DFT results

InGaZnO4 in the amorphous state, Zn atom (bonded to 4 O; 3.83 Å from the defect) at interstitial H (charge +1; as a hydroxyl; nearest metals Zn at 2.3 Å, Ga at 2.5 Å, Zn at 2.6 Å, Ga at 2.7 Å and Zn at 3.4 Å) by HSE06 on r2SCAN geometries (remark: such values missed their lab check; a learned potential made the glass) => ⁶⁷Zn C_Q 30.3 MHz